First-principles data

## CaCu₄P₂ [P4₂/mnm, #136]
r2SCAN results
C11: 185 GPa
C12: 79.5 GPa
C13: 75.2 GPa
C33: 208 GPa
C44: 66.4 GPa
C66: 60.2 GPa

## Rb₃HTe [Pm-3m, #221]
r²SCAN+rVV10 results
C11: 35.9 GPa
C12: 6.0 GPa
C44: 10.0 GPa